DFT results

We ran PET-OMat-S (machine-learned potential) on NbMo (space group R-3m) and found that its atomic volume is 16.9 Å3/atom.